Calculated properties

crystal	space group	functional	result
Mn2VF6	P42/mnm	r²SCAN	energy above competing phases 2 meV/atom
NaCuFe2S4	Pc	r²SCAN	energy above competing phases 21 meV/atom
Tl₃Sb₄O₁₂	No. 148	r²SCAN	energy above competing phases 23 meV/atom; states at Fermi level 0.20 per eV per atom
TlCuPt₂O₄	No. 12	r²SCAN+rVV10	energy above competing phases 33 meV/atom
LaCrS₃	No. 62	r²SCAN	energy above competing phases 29 meV/atom
MnNi₂	No. 62	r²SCAN	energy above competing phases 56 meV/atom; states at Fermi level 0.56 per eV per atom
HfZr₂Ir₃Sb₃	No. 156	r²SCAN	energy above competing phases 0 meV/atom
rock-salt HgTe	No. 225	r²SCAN+D4	energy above competing phases 120 meV/atom
NaYSe₂	No. 12	r²SCAN	energy above competing phases 44 meV/atom
Mn₂Cr₅O₁₂	No. 9	r²SCAN+U	energy above competing phases 77 meV/atom
RaSrLuTaO6	I-4	r²SCAN	energy above competing phases 26 meV/atom
ScBeSi	No. 194	r²SCAN	energy above competing phases -32 meV/atom
Li₃RhSi	No. 160	r²SCAN+rVV10	energy above competing phases 28 meV/atom; states at Fermi level 0.33 per eV per atom
KLi₆AsSe₂	No. 129	r²SCAN	energy above competing phases 32 meV/atom; cohesive energy 2.97 eV/atom
RbBe2CN3	Cmcm	r²SCAN+rVV10	energy above competing phases 18 meV/atom
RbKO	No. 166	vdW-DF3-opt2	energy above competing phases 29 meV/atom
KHSO₄	No. 19	r²SCAN+rVV10	energy above competing phases 15 meV/atom
(N₂S₃)(AsF₆)₂	No. 1	r²SCAN+D4	energy above competing phases 91 meV/atom
CrVCl₄	No. 15	r²SCAN+U	energy above competing phases 7 meV/atom
Cu₂MgZrO₄	No. 10	r²SCANh	energy above competing phases 58 meV/atom
LiBO₂	No. 9	r²SCAN	energy above competing phases -25 meV/atom
KLiSb₂O₆	No. 162	HSE06	energy above competing phases -8 meV/atom
PdTl₅Pb₂	No. 87	r²SCAN	energy above competing phases 28 meV/atom; states at Fermi level 0.49 per eV per atom
LaBiO₂Te	No. 62	r²SCAN+rVV10	energy above competing phases 19 meV/atom